Simulation summary

crystal; case; theory; remark; partial charge (Bader) on the reacting magnesium at the transition state [e]; partial charge (Bader) on the reacting oxygen at the transition state [e]; partial charge (Bader) on the reacting nitrogen at the transition state [e]; partial charge (Bader) on the reacting fluorine at the transition state [e]
pristine MgO(100); etch step NF3(g) → F (on 1 Mg) + NF2 (on 3 Mg and 1 O) (NF3 breaking its N-F bond), simulation box with 1.41 nm² in-plane area; r2SCAN+rVV10; charges from the smooth valence density; 1.69; -1.32; 0.72; -0.58